Calculated properties

ZrSiO4 (I41/amd) / r²SCAN / hole polaron coupling constant α: 3.9 / dimensionless Fröhlich coupling strength for conduction electrons: 4.7